First-principles data

Q: What does r²SCAN give for Cs2GeClBr3 (Immm)?
A: The electron band mass is 0.19 m_e.

Q: What does SCAN+rVV10 give for orthorhombic ordered TlOCl0.5Br0.5 (Pmm2, orthorhombic)?
A: The electron band mass is 0.22 m_e.

Task: estimate the r²SCAN result for hexagonal Bi2Si3O9 (P63/m, hexagonal).
Answer: electron band mass 0.85 m_e

Q: What does HSE12 give for C6H4S4 (P-1) (remark: doubtful)?
A: The electron band mass is 2.33 m_e.

Q: What does GGA-PBEsol give for orthorhombic Cu2CdSiTe4 (Ama2, orthorhombic) ([100]–[010] shear strain: +4.5%) (remark: doubtful: the gap is so narrow that the bands may be inverted)?
A: The electron band mass is 0.07 m_e.

Q: What does GGA-PBEsol give for rhombohedral indium gallium zinc oxide (InGaZnO4) (R3m, rhombohedral)?
A: The electron band mass is 0.19 m_e.
Experiment gives InGaZnO4 (amorphous) an electron mass of 0.34 m_e.

Task: estimate the HSE result for tetragonal CdTaNO2 (P4mm, tetragonal).
Answer: electron band mass 0.31 m_e

Task: estimate the GGA-PBEsol result for monoclinic Ag2ZnSiSe2Te2 (C2, monoclinic) (remark: doubtful: the gap is so narrow that the bands may be inverted).
Answer: electron band mass 0.06 m_e

Q: What does vdW-DF-cx give for bromoform (CHBr3) (P63, hexagonal) (under 8 GPa)?
A: The electron band mass is 0.72 m_e.

Q: What does MS1 give for Rb3TaTe4 (I-43m) (+3.6% biaxial strain in the (001) plane)?
A: The electron band mass is 0.90 m_e.

Task: estimate the LDA result for orthorhombic germyl chloride (GeH3Cl) (Cmc21, orthorhombic) (fixed SiH3Cl cell).
Answer: electron band mass 0.55 m_e

Task: estimate the r²SCAN result for hexagonal Cs2AgCuTe2 (P-6m2, hexagonal).
Answer: electron band mass 0.12 m_e

Q: What does HSEsol give for triclinic C10H8Br2F2N2Pd (P-1, triclinic) (under 0.5 GPa) (remark: doubtful)?
A: The electron band mass is 1.66 m_e.

Task: estimate the GGA-PBEsol result for monoclinic ordered KTe0.75Se0.25 (Pm, monoclinic).
Answer: electron band mass 0.55 m_e

Task: estimate the MVS result for alpha-silver gallate.
Answer: electron band mass 0.37 m_e

Task: estimate the MS1 result for orthorhombic stannous bromide (SnBr2) (Pnma, orthorhombic) (+1.5% uniaxial deformation along [001]).
Answer: electron band mass 0.65 m_e

Task: estimate the LDA result for trigonal Pb6SSe3Te2 (P3m1, trigonal).
Answer: electron band mass 0.12 m_e

Q: What does LAK give for tetragonal SrZrN2 (I-42d, tetragonal) (under 3 GPa)?
A: The electron band mass is 0.65 m_e.

Task: estimate the HSE06+D3 result for tetragonal CClAs (I4mm, tetragonal) (under 1.5 GPa).
Answer: electron band mass 0.83 m_e

Task: estimate the HSE result for rhombohedral SrIn2SnO6 (R-3, rhombohedral) (+0.5% biaxial strain parallel to (0001)).
Answer: electron band mass 0.34 m_e

Q: What does MS-PBEl give for rhombohedral Cs3SbF6 (R3, rhombohedral) (remark: doubtful)?
A: The electron band mass is 1.47 m_e.

Q: What does r²SCAN give for tetragonal ordered Si0.125Ge0.875 (P-4m2, tetragonal) (under 1.5 GPa)?
A: The electron band mass is 0.12 m_e.

Task: estimate the r²SCAN result for Li2Ba2SbBi (P-6m2) (+1.5% shear strain between [0001] and [11-20]) (remark: doubtful).
Answer: electron band mass 0.37 m_e

Q: What does revTPSS give for Cs5AuO2Te (P4/mmm) (remark: doubtful)?
A: The electron band mass is 0.59 m_e.

Task: estimate the r²SCAN result for AgAlFBr3 (P1).
Answer: electron band mass 0.42 m_e

Q: What does HSE give for rhombohedral PbHfS3 (R3c, rhombohedral) (-0.8% biaxial strain parallel to (0001))?
A: The electron band mass is 0.41 m_e.

Task: estimate the GGA-PBEsol result for BaCa4Te3Se2 (Cm) (-1.2% biaxial strain in the (010) plane) (remark: doubtful).
Answer: electron band mass 0.36 m_e

Task: estimate the N12 result for Ba2SrCaSe3S (P1).
Answer: electron band mass 0.42 m_e

Task: estimate the r2SCAN+D3(BJ)-ATM result for triclinic GeH3F2NOS (P-1, triclinic) (under 0.5 GPa) (remark: doubtful).
Answer: electron band mass 0.79 m_e

Task: estimate the r²SCAN result for MnSe (P63mc) (remark: not the ground state; doubtful).
Answer: electron band mass 0.11 m_e

Task: estimate the GGA-PBEsol result for rhombohedral Zn3Al2O6 (R3m, rhombohedral).
Answer: electron band mass 0.28 m_e

Q: What does r²SCAN give for Sr2CN2F2 (P-3m1)?
A: The electron band mass is 0.61 m_e.